Calculations on oxygen vacancy in amorphous In–Zn–O (In:Zn = 1:2) (average over sites) with DD-PBE0 (remark: a learned potential made the glass; may be too deep; leaves out levels buried in the valence band, so may be too shallow; some of its traps are shallow in r2SCAN, and may ionise in a larger cell) yield an occupied defect Kohn–Sham eigenvalue relative to the CBM, charge 0 of -1.64 eV.